Mg<sub>2</sub>YPd<sub>5</sub> (space group I4/mmm, tetragonal), neutral interstitial nitrogen, 32-atom cell; r²SCAN; largest shift of a host atom: 0.126 Å
HgGa<sub>2</sub>Se<sub>2</sub>(010) (space group C2/m, monoclinic), 3.7 Å film; HSE06; calculated band gap: 1.79 eV
Sc<sub>4</sub>GeO<sub>8</sub> (space group C2/m, monoclinic), neutral scandium vacancy (4-fold site), 26-atom cell; r²SCAN (remark: doubtful); calculated widest gap near the Fermi level: 2.537 eV; calculated gap between filled and empty levels: 1.200 eV
TiPdZn<sub>2</sub> (space group F-43m, cubic), silver replacing palladium, 1 in 8; HSE06; substitution energy: 1.63 eV
ordered Zr<sub>0.5</sub>Ti<sub>0.5</sub>O<sub>2</sub>(001) (space group P2<sub>1</sub>, monoclinic), 15.3 Å film; r²SCAN; surface energy: 2.65 J/m²
CaMg3Cu3 (space group P63/m), (0001) surface, 10.6 Å film; SG4; work function: 3.39 eV
Zr3O (space group R-3c), Pd substituting for Zr, 1 in 24; r²SCAN; density of states within about 0.4 eV of the Fermi level: 0.610 states/eV per atom
Y<sub>6</sub>Cu<sub>6</sub>Te<sub>2</sub>Se (space group P-62m, hexagonal); PET-OMAD-S (machine-learned potential); volume: 21.9 Å³ per atom
Pd<sub>3</sub>Se(100) (space group I-4, tetragonal), 12.6 Å film; r²SCAN (remark: doubtful: the cells may differ in a second way, such as a distortion that only some of them made, so their differences needn't come from the stated change); work function: 5.06 eV
Pd5Si (space group Cmcm), neutral Si vacancy, 36-atom cell, Si-rich; r²SCAN; defect formation energy: 2.34 eV
Y3Cu2Al (space group P4/mmm), neutral Cu-on-Al antisite, 24-atom cell, from the pure elements; LDA (remark: doubtful: it includes the strain energy of another functional's geometry); defect formation energy: 0.83 eV
SrRu<sub>2</sub>O<sub>6</sub> (space group P6<sub>3</sub>/mcm, hexagonal); PBEsol; elastic constant C44: 29.05 GPa; Poisson's ratio (Hill average): 0.346; longitudinal speed of sound in a polycrystal: 5.286 km/s; transverse speed of sound in a polycrystal: 2.565 km/s; elastic Debye temperature: 360.4 K
YbAgIn<sub>2</sub> (space group Cmcm, orthorhombic); PBEsol; shear modulus (Hill average): 31.84 GPa; Young's modulus (Hill average): 81.75 GPa; highest zone-centre vibration of the computed cell: 157.1 cm⁻¹; Poisson's ratio (Hill average): 0.284; longitudinal speed of sound in a polycrystal: 3.372 km/s; transverse speed of sound in a polycrystal: 1.852 km/s
thiodithiazyl dichloride (space group P2<sub>1</sub>, monoclinic), nanosheet, 3 layers; vdW-DF-cx (remark: doubtful); electron affinity: 4.35 eV
ZrCuSiP (space group P4/nmm, tetragonal), cobalt replacing copper, 1 in 8; WC (remark: doubtful); density of states within about 0.4 eV of the Fermi level: 0.285 states/eV per atom
CoCu3 (space group C2/m), (010) surface, 3.7 Å film; MACE-MPA-0 (machine-learned potential); surface energy: 1.70 J/m²
orthorhombic cadmium orthostannate, zirconium replacing cadmium, 1 in 8; r²SCAN+D3(BJ)-ATM; substitution energy: -3.62 eV
In<sub>2</sub>Ga<sub>4</sub>Te<sub>5</sub>Se (space group Cm, monoclinic), nanosheet, 1 layer; r²SCAN+D3(BJ); calculated band gap: 1.79 eV
Hf2Co2In, (100) film, about 7 Å thick (on the ordered crystal's own axes), with Ni for the outermost Co; HSE06; density of states within about 0.2 eV of the Fermi level: 0.616 states/eV per atom
TaW3S3Se5 (space group Cm); BEEF-vdW; density of states within about 0.4 eV of the Fermi level: 0.309 states/eV per atom
B6N5P (space group Pmm2); PBEsol; calculated widest gap near the Fermi level: 0.300 eV; calculated gap between filled and empty levels: 0.300 eV
CaGe<sub>2</sub>O<sub>5</sub> (space group Pbam, orthorhombic); LDA (remark: doubtful: it includes the strain energy of another functional's geometry); energy of formation: -2.49 eV per atom
Ca<sub>2</sub>LaBiO<sub>6</sub>(11-20) (space group R-3, rhombohedral), 9.0 Å film; PBEsol; ionization potential: 5.51 eV
CaMgIn(001) (space group Pnma, orthorhombic), 17.5 Å film; r²SCAN+SOC; density of states within about 0.2 eV of the Fermi level: 0.694 states/eV per atom
LiCdInTe<sub>2</sub>Se (space group P1, triclinic); HSE06; elastic Debye temperature: 174.9 K
NbPt<sub>2</sub>Pd<sub>6</sub>(001) (space group C2/m, monoclinic), 5.9 Å film; HISS; density of states within about 0.2 eV of the Fermi level: 0.544 states/eV per atom
Ti<sub>3</sub>WIr<sub>2</sub>, thin (110)-oriented layer, about 9 Å thick ({110} on the underlying cubic axes); HSE06; density of states within about 0.2 eV of the Fermi level: 0.610 states/eV per atom
Y<sub>6</sub>As<sub>4</sub>PBi (space group C2/m, monoclinic); PET-OMAD-S (machine-learned potential); bulk modulus: 75 GPa
NiAs-type IrSn(110), 10.4 Å film; PBEsol; surface energy: 1.37 J/m²
anti-CdCl2-type caesium oxide(11-20) (space group R-3m, rhombohedral), 12.4 Å film; PBEsol; electron affinity: 1.34 eV [experiment: Cs2O (R-3m): electron affinity 0.6 eV (n-type)]
CaPt<sub>2</sub>AlGe (space group P4/nmm, tetragonal); N12; density of states within about 0.4 eV of the Fermi level: 0.529 states/eV per atom
Be<sub>2</sub>ZnTe<sub>3</sub>(010) (space group Cc, monoclinic), 6.1 Å film; r²SCAN+rVV10; electron affinity: 3.82 eV